crystal & space group & functional & result \\
\hline
KBaPaO4 & I4mm & r²SCAN & m_n* parallel to the (001) plane 28 mₑ \\
Rb2AgBrCl3 & Amm2 & r²SCAN+rVV10 & effective mass of electrons along the crystallographic b axis 4.0 mₑ; effective electron mass in the c direction 7.5 mₑ \\
CdAl2Te2Se2 & P1 & r²SCAN+rVV10 & electron effective mass along a direction 12° from [1−10] 0.18 mₑ; electron effective mass along a direction 12° from [110] 0.19 mₑ; electron effective mass m_e* at 6° from the (001) normal 0.42 mₑ \\
Tl4Tb3ErS8 & R-3m & r²SCAN+rVV10 & m_n* parallel to the (001) plane 1.3 mₑ; effective electron mass in the c direction 0.74 mₑ \\
FeV(P2O7)2 & P1 & r²SCAN+U & m_e*[100] 1.2 mₑ \\
Fe4(PO4)3 & C2/c & r²SCAN+U & effective electron mass in the c direction 19 mₑ \\
Rb2ScPu3O12 & C2 & r²SCAN & electron effective mass m_e* at 22° from the (001) normal 3.9 mₑ; effective mass of electrons along the crystallographic b axis 8.8 mₑ; m_e* along [10−1] 36 mₑ \\
Ba8HfTi7O24 & I4mm & r²SCAN & m_n* parallel to the (001) plane 0.50 mₑ \\
α-NaFeO2-type SrHfN2 & - & r²SCAN & m_n* parallel to the (001) plane 0.30 mₑ; effective electron mass in the c direction 0.28 mₑ \\
BaSrBiNbO6 & P222 & r²SCAN & effective electron mass in the c direction 0.79 mₑ; effective mass of electrons along the crystallographic b axis 1.2 mₑ; m_e*[100] 1.7 mₑ \\
C4H18Cl6Hg3N2O2S2 & P-1 & r²SCAN+rVV10 & electron effective mass along a direction 25° from [110] 0.92 mₑ; electron effective mass along a direction 27° from [011] 1.2 mₑ; electron effective mass along a direction 13° from [101] 2.5 mₑ \\
Ba2CeGaS5 & Cmc21 & r²SCAN+rVV10 & m_e*[100] 0.26 mₑ; effective electron mass in the c direction 0.86 mₑ; effective mass of electrons along the crystallographic b axis 2.8 mₑ \\
C16H13BrO & P-1 & r²SCAN+rVV10 & effective electron mass at 20° to the b* axis 4.3 mₑ; electron effective mass at 19° from the a axis 16 mₑ \\
KPbNiF6 & P312 & r²SCAN+U & m_n* parallel to the (001) plane 2.1 mₑ; effective electron mass in the c direction 40 mₑ \\
Tl2In2CrCl6 & C2/m & r²SCAN+U+rVV10 & electron effective mass m_e* at 2° from the (001) normal 4.2 mₑ; effective mass of electrons along the crystallographic b axis 7.0 mₑ; electron effective mass at 2° from the a axis 16 mₑ \\
Na5CuO2(OH)2 & Pnma & r²SCAN & effective electron mass in the c direction 0.76 mₑ; m_e*[100] 0.88 mₑ; effective mass of electrons along the crystallographic b axis 0.98 mₑ \\